Calculated properties

[r²SCAN] hexagonal Sc2CS (P6_3/mmc): bulk modulus B = 134 GPa
[r²SCAN] Zr3Be2Si2Bi2 (P-3m1): density ρ = 6.92 g/cm3, cohesive energy per atom = 4.86 eV per atom, density of states at the Fermi energy = 0.248 per eV per atom
[r²SCAN+rVV10] cubic rubidium lanthanum titanium oxide RbLaTi2O6 (Pm-3m): density ρ = 5.73 g/cm3, E_hull (compound itself excluded from the hull) = 12 meV/atom, cohesive energy per atom = 6.56 eV per atom
[r²SCAN] Mg26O25 (R-3): rigidity modulus = 128 GPa, Young's modulus of elasticity = 303 GPa
[r²SCAN] BiAlSn6O16 (C2/m): E_hull (compound itself excluded from the hull) = 40 meV/atom, cohesive energy per atom = 4.80 eV per atom
[r²SCAN] rhombohedral Bi3LaK3CsS8 (R-3m): magnetic moment per atom = 0.0 Bohr magnetons per atom
[r²SCAN] GaMn2C MAX phase: ΔEf = -0.2 eV per atom
[r²SCAN] hexagonal TlZr5C4Sb (P-6m2): ΔEf = -0.9 eV per atom
[r²SCAN] orthorhombic Zr5Pt2In4 intermetallic (Pbam), (7 1 0) face: electron work function = 4.2 eV
[HSE] orthorhombic LaRbSiO4 (Pnma): calculated band-gap energy = 6.4 eV
[r²SCAN+rVV10] orthorhombic Nb6I13F (Aea2): ΔEf = -0.8 eV per atom
[r²SCAN] rhombohedral ordered Cs0.25Li0.75Pt2Al4 (R-3m): density ρ = 7.38 g/cm3, E_hull (compound itself excluded from the hull) = 27 meV/atom, cohesive energy per atom = 4.75 eV per atom, density of states at the Fermi energy = 0.33 per eV per atom
[r²SCAN] rhombohedral manganese titanium oxide MnTi3O6 (R-3), neutral O monovacancy (VO): change in total supercell magnetisation on introducing a vacancy = 0.43 μB
[DD-r²SCANH with spin-orbit coupling] rhombohedral tungsten oxide WO3 (R3c): calculated band-gap energy = 3.9 eV [observed: WO3 (P21/c): band gap = 2.8 eV (approximate)]
[HSE06 without dispersion (on r²SCAN+rVV10's structures)] rhombohedral Sn3Sb2Te3 (R3m), scheme: MBD-FI, parts: layers: exfoliation energy (HSE06, no vdW correction) = 15.5 meV/Å²
[r²SCAN] monoclinic scandium tantalum carbide Sc4TaC4 (C2/m): density ρ = 5.47 g/cm3, E_hull (compound itself excluded from the hull) = 11 meV/atom, cohesive energy per atom = 6.76 eV per atom, density of states at the Fermi energy = 0.11 per eV per atom
[r²SCAN] cubic strontium mercury oxide Sr7HgO8 (Fm-3m): bulk modulus B = 95 GPa
[r²SCAN+D4] trigonal Cd2GeI6 (P-3m1): bulk modulus B = 16 GPa
[r²SCAN+rVV10] monoclinic Sb2TeSe2 (P2_1/c), elements: metals: energy cost of the most favourable interchange of two atoms of different species = 1.40 eV
[LDA] TiTaNbC3 (Imm2), interstitial H: binding energy of a single interstitial H atom = -1.14 eV, volume change on inserting one H atom = 2.7 Å^3, net cell magnetic moment change ΔM for one added H atom = 0.00 μB
[r²SCAN] orthorhombic mercury gallium oxide HgGa2O4 (Pnma), (1 1 0) face: surface energy γ = 1.0 J/m^2
[r²SCAN] triclinic Mo6Y11Ba18SbO54 (P-1): density ρ = 6.08 g/cm3, E_hull (compound itself excluded from the hull) = 10 meV/atom, cohesive energy per atom = 6.15 eV per atom
[r²SCAN] FeAlSi (I4mm) (remark: the magnetic order is undecided): magnetic moment per atom = 0.0 Bohr magnetons per atom
[r²SCAN] half-Heusler RhHfAs: density ρ = 10.72 g/cm3, E_hull (compound itself excluded from the hull) = -92 meV/atom, cohesive energy per atom = 5.96 eV per atom